HSE06+D3 predicts that triclinic Ga4O9Sr3 (P-1) has a calculated electronic band gap of 4.74 eV.